When a threefold-coordinated Si site (two Si neighbors, one O neighbor) with F added to its dangling bond near the Al2O3/Si(001) boundary (0.6 Å into the Si from interface 1, the upper (001) face of Si against Al2O3) is calculated with HSE (remark: one site in one model; shallow levels aren't counted; a lower structure may be missing), the stable charge state throughout the Si band gap is 0.00 e.
When an O vacancy near the interface of Si4O5N2 on Si(001) (0.6 Å into the Si from interface 2, at a site bonded to 2 Si) is calculated with HSE (remark: one site in one model; shallow levels aren't counted; a nearby site is lower; a lower state of another sort isn't counted), the stable charge state throughout the Si band gap is 0.00 e.
When an O vacancy near the interface of Si2N2O on Si(001) (2.3 Å into the amorphous Si2N2O from interface 2, at a site bonded to 2 Si) is calculated with HISS (remark: one site in one model; shallow levels aren't counted), the stable charge state throughout the Si band gap is 0.00 e.
We ran HSE on oxygen vacancy near the SiO2/Si(001) interface (3.9 Å into the amorphous SiO2 from interface 2, at a site bonded to 2 Si) (remark: one site in one model; shallow levels aren't counted) and found that its stable charge state throughout the Si band gap is 0.00 e.
We ran r²SCAN on an O vacancy near the interface of HfO2/SiO2 on Si(110) (3.5 Å into the amorphous HfO2 from interface 2, the first interface of SiO2 with HfO2, at a site bonded to 3 Hf) (remark: one site in one model; shallow levels aren't counted; the defect moves or rebonds away from this site; a lower structure may be missing) and found that its stable charge state throughout the Si band gap is 2 e.
When a silicon dangling bond with three silicon neighbors after chlorine addition, close to the interface of HfO2 with Si(001) (0.7 Å into the Si from interface 2, the lower (001) face of Si against HfO2) is calculated with r²SCAN (remark: one site in one model; shallow levels aren't counted; a lower structure may be missing; the passivant also bonds to other atoms), the stable charge state throughout the Si band gap is 0.00 e.
When nitrogen vacancy near the Si3N4/Si(111) interface (3.6 Å into the amorphous Si3N4 from interface 2, at a site bonded to 3 Si) is calculated with TASK (remark: one site in one model; shallow levels aren't counted; includes a wider rearrangement of the stack; its rebonding leaves an atom further out short of a bond), the stable charge state throughout the Si band gap is 1 e.
When O_i near the interfaces of ZrO2 with a SiO2 interlayer on Si(001) (3.2 Å into the amorphous ZrO2 from interface 3, the second interface of SiO2 with ZrO2, bonded to 3 Zr at charge -2) is calculated with HSE (remark: one site in one model; shallow levels aren't counted), the stable charge state throughout the Si band gap is -2 e.
We ran HISS on an O vacancy near the interface in Hf0.5Zr0.5O2/SiO2/Si(001) (1.8 Å into the amorphous Hf0.5Zr0.5O2 from interface 3, the second interface of SiO2 with Hf0.5Zr0.5O2, at a site bonded to 1 Hf + 1 Si) (remark: one site in one model; shallow levels aren't counted) and found that its stable charge state throughout the Si band gap is 0.00 e.